## ZnBa3O4 (space group R-3c), (0001) face
DFT-r2SCAN results
valence band maximum below the vacuum level: 3.24 eV

## Si2BP (space group I2_12_12_1), (100) face
DFT-r2SCAN results
valence band maximum below the vacuum level: 5.24 eV

## ordered Sr0.75Ca0.25S (space group Cmmm), (201) face
r2SCAN+rVV10 results
valence band maximum below the vacuum level: 4.82 eV

## MgAl2S4 (space group I-4), (100) surface
DFT-r2SCAN results
valence band maximum below the vacuum level: 6.62 eV